DFT results

Crystal & Case & Theory & Remark & Result \\
\hline
bare hexagonal La2O3(0001) & band of the C-H stretch of CH3 bonded to N (the 3rd highest in wavenumber of 3 such; one mode per cell) at the reacting site after the step SiMe3(NMe2) → SiMe3* + NMe2*, 1.2 nm² cell & r²SCAN+rVV10 & such values missed their lab check in r2SCAN+rVV10; the product may have lower forms & harmonic wavenumber 2705 cm-1; anharmonic wavenumber (Morse estimate) 2558 cm-1; harmonic wavenumber with D in place of H 1968 cm-1 \\
the reaction HCl* → Cl* + H* on Al-terminated Al3Ta(110) precovered with 9.3 C per nm² & 1.4 nm² cell & harmonic transition-state theory on RPBE//rev-vdW-DF2 & the layer has a lower arrangement that the search missed; the barrier may be far too high, as the path may not begin at the reactant's lowest pose; the surface itself rearranges; the layer rearranges into a higher form than its reference, and a lower one may exist; the search may have missed a lower arrangement of the layer; may include a further rebuilding of the surface; any barrier to entering the layer is left out & log10 of the reaction probability per collision from the gas (300 °C, if the layer doesn't block it) -6.2 \\